DFT results

orthorhombic Mg2MoO5 (space group Cmcm, No. 63) / r²SCAN / calculated minimum direct band gap 2.397 eV
rhombohedral Ge2S3H2 (space group R-3, No. 148), external pressure of 4.5 GPa / HSE06+D3 / calculated minimum direct band gap 3.329 eV
trigonal Hg2Pb3SnS6 (space group P3m1, No. 156) / r²SCAN / calculated minimum direct band gap 0.581 eV
chlorothiazide form I (C7H6ClN3O4S2), +1% equibiaxial strain in (001) / r2SCAN+D3(BJ)-ATM / calculated minimum direct band gap 3.766 eV